Computed values

amorphous In-Ga-O with In:Ga = 1:5, O atom (bonded to 2 In and 1 Ga; 3.91 Å from the defect) at an O vacancy (charge 0; the missing O was bonded to 3 Ga; nearest metals Ga at 1.5 Å, Ga at 2.0 Å, Ga at 2.1 Å, In at 3.5 Å and Ga at 3.7 Å)
functional: HSE06 on r2SCAN geometries
remark: such values missed their lab check; a learned potential made the glass
oxygen-17 quadrupolar coupling C_Q: 4.29 MHz